formula & system & functional & remark & result \\
\hline
TaI₅ on the (101) face of low-cristobalite SiO₂ bearing 4.9 single silanol groups per nm² & adsorbed without dissociation, 0.61/nm² & rev-vdW-DF2//r²SCAN+rVV10 & the same calculation in r2SCAN+rVV10 missed its lab check & adsorption energy (negative if bound) -0.92 eV \\
MoO₂Br₂(ads) on O-precovered Mo(110) with an O areal density of 8.0 × 10^14 cm⁻² & 1.12 nm² of surface per periodic cell & optB88-vdW//rev-vdW-DF2 & the same calculation in rev-vdW-DF2 missed its lab check on clean surfaces; the layer rearranges into a higher form than its reference, and a lower one may exist; it may split as it lands & adsorption energy (negative if bound) -3.63 eV; change in adsorption energy from the clean surface (positive if weaker) 1.74 eV \\
Sn(NMe2)4 adsorbed on Ru(0001), with a full layer of H in fcc hollows & adsorbed without dissociation, 0.99/nm² & r²SCAN+rVV10 & not checked against measurements; at best metastable, as a reacted form is lower in r2SCAN+rVV10 & adsorption energy (negative if bound) -1.05 eV \\
TMA adsorbed on H-terminated Ge(110) with one H per outermost Ge atom & adsorbed without dissociation, 0.74/nm² & ωB97M-V//r²SCAN+rVV10 & not checked against measurements; counts from the monomer, though the vapour can be largely dimers & adsorption energy (negative if bound) -0.50 eV \\
EtOH adsorbed on Si(110), with one H on each top Si atom & adsorbed without dissociation, 0.80/nm² & rev-vdW-DF2//r²SCAN+rVV10 & not checked against measurements & adsorption energy (negative if bound) -0.24 eV \\
H₂ on fluorinated rutile TiO₂(110) (5.2 terminal F and 5.2 bridging F per nm²) & adsorbed without dissociation, 0.87/nm² & RPBE-D3//r²SCAN+rVV10 & not checked against measurements; depends on the slab's thickness; the surface is metastable, as it has a lower form & adsorption energy (negative if bound) -0.08 eV \\
atomic N adsorbed on fluorinated α-Al2O3(0001), with 15.3 bridging F per nm² & coverage 0.73 per nm² & RPBE-D3//r²SCAN+rVV10 & not checked against measurements & adsorption energy (negative if bound) -0.07 eV; adsorption energy (against half a free N2 molecule) 4.99 eV \\
NO on F-terminated monoclinic HfO₂(1̄11), 18.3 F per nm² & adsorbed without dissociation, 0.76/nm² & r²SCAN+rVV10 & not checked against measurements; the surface is metastable, as it has a lower form & adsorption energy (negative if bound) -0.45 eV \\
TiN(111) with 1 ML NH on the next N sites and adsorbed N₂H₄ & adsorbed without dissociation, 1.08/nm² & rev-vdW-DF2 & not checked against measurements; an idealized termination & adsorption energy (negative if bound) -0.33 eV \\
Hf(OiPr)4 adsorbed on bare Cu2O(111) & adsorbed without dissociation, 0.81/nm² & ωB97M-V//r²SCAN+rVV10 & not checked against measurements; counts from the monomer, though the vapour can be largely dimers & adsorption energy (negative if bound) -4.41 eV \\
pyrrole adsorbed on β-Si3N4(0001) with 6.0 F and 6.0 NH per nm² & adsorbed without dissociation, 0.67/nm² & RPBE-D3//r²SCAN+rVV10 & not checked against measurements & adsorption energy (negative if bound) -0.41 eV \\
ZnF2 adsorbed on Rh(111) & - & optB88-vdW//rev-vdW-DF2 & the same calculation in rev-vdW-DF2 missed its lab check; some starts fell apart, so it may be short-lived & adsorption energy (negative if bound) -1.36 eV; formation energy (against Zn(s), HF(g) and H2(g)) -1.05 eV \\
atomic N adsorbed on bare C54-TiSi2(001) & 0.64 adsorbates per nm² & RPBE & not checked against measurements; may include a relaxation of the slab itself; the thin slab distorts; the surface is metastable, as it has a lower form & adsorption energy (negative if bound) -6.35 eV; adsorption energy (against half a free N2 molecule) -1.29 eV \\
AlCl3 adsorbed on Si0.5Ge0.5(100), with OH on each dimer's Si and H on its Ge, on alternate sides of the row & coverage 0.82 per nm², intact & RPBE-D3//r²SCAN+rVV10 & not checked against measurements; one random arrangement of the alloy; counts from the monomer, though the vapour can be largely dimers & adsorption energy (negative if bound) -1.62 eV \\